DFT results

NiCp(NO) adsorbed on Si-terminated NiSi2(111) precovered with 5.2 I per nm², periodic surface cell of 1.15 square nanometres by rev-vdW-DF2 (remark: this method missed its lab check on clean surfaces; an adsorbed state may be short-lived) -> ΔE_ads (negative for stable adsorption) -0.73 eV
GaCl₃/Si(111):H, with each top-layer Si bonded to a single H, not dissociated, surface concentration 0.87E14 cm-2 by RPBE-D3//r2SCAN+rVV10 (remark: not checked against measurements; counts from the monomer, though the vapour can be largely dimers) -> binding energy to the surface (negative if bound) -0.52 eV
H₂ adsorbed on CH₂CHCH₂-precovered Rh(211) with 2.8 CH₂CHCH₂ per nm², periodic surface cell of 1.07 square nanometres by RPBE//rev-vdW-DF2 (remark: the same calculation in rev-vdW-DF2 missed its lab check on clean surfaces; an adsorbed state may be short-lived; it may split as it lands) -> ΔE_ads (negative for stable adsorption) -0.04 eV, shift in adsorption energy vs. the clean surface (positive if weaker) 0.34 eV
N₂ on fluorinated cubic bixbyite In₂O₃(111) with F_br at 3.4 nm⁻², not dissociated, surface concentration 0.56E14 cm-2 by HSE06-D3//r2SCAN+rVV10 (remark: not checked against measurements) -> binding energy to the surface (negative if bound) -0.26 eV
EtOH adsorbed on Ge(111), with one H on each top Ge atom, not dissociated, surface concentration 0.80E14 cm-2 by rev-vdW-DF2//r2SCAN+rVV10 (remark: not checked against measurements) -> binding energy to the surface (negative if bound) -0.20 eV
Al(CH3CH(CH2)CH3)3 adsorbed on Al/Ni-terminated NiAl(110) precovered with 1.8 PF3 per nm², periodic surface cell of 1.64 square nanometres by r2SCAN+rVV10//rev-vdW-DF2 (remark: the same calculation in rev-vdW-DF2 missed its lab check on clean surfaces; an adsorbed state may be short-lived) -> ΔE_ads (negative for stable adsorption) -1.59 eV
AlH3(N(CH3)3) adsorbed on Al-terminated Al3Ta(110) precovered with 8.6 CH3O per nm², periodic surface cell of 1.4 square nanometres by rev-vdW-DF2 (remark: this method missed its lab check on clean surfaces; an adsorbed state may be short-lived; it may split as it lands; the layer has a lower arrangement that the search missed) -> ΔE_ads (negative for stable adsorption) -0.34 eV
Pt(CH₃)₂(CO)₂ adsorbed on Si-terminated PtSi(011) (axes b < a < c) with 15.8 Si per nm² adsorbed beforehand, periodic surface cell of 1.58 square nanometres by RPBE//rev-vdW-DF2 (remark: the same calculation in rev-vdW-DF2 missed its lab check on clean surfaces; the surface itself rearranges; the search may have missed a lower arrangement of the layer) -> ΔE_ads (negative for stable adsorption) 0.02 eV
O3 adsorbed on GaAs(100)-(2×2), ending in As dimers with one H each, coverage 0.78 per nm², intact by ωB97M-V//r2SCAN+rVV10 (remark: not checked against measurements; at best metastable, as a reacted form is lower in r2SCAN+rVV10; a bond of the surface opens) -> binding energy to the surface (negative if bound) -2.70 eV
AlH(CH3)2 adsorbed on Al-terminated Al3Ti(110) precovered with 10.0 Cl per nm², 1.4 nm² cell by optB88-vdW//rev-vdW-DF2 (remark: the same calculation in rev-vdW-DF2 missed its lab check on clean surfaces; the surface itself rearranges; an adsorbed state may be short-lived; the layer has a lower arrangement that the search missed; may include a further rebuilding of the surface) -> ΔE_ads (negative for stable adsorption) -1.61 eV
N2 adsorbed on Mo(110) precovered with 1.1 PhMe per nm², 1.75 nm² cell by optB88-vdW//rev-vdW-DF2 (remark: the same calculation in rev-vdW-DF2 missed its lab check on clean surfaces) -> ΔE_ads (negative for stable adsorption) -1.51 eV
ZrCl₄/F-covered GaN(0001), 3 F per 4 top Ga, not dissociated, surface concentration 0.95E14 cm-2 by rev-vdW-DF2//r2SCAN+rVV10 (remark: not checked against measurements; the slab has an unscreened polarization field; a bond of the surface opens) -> binding energy to the surface (negative if bound) -2.51 eV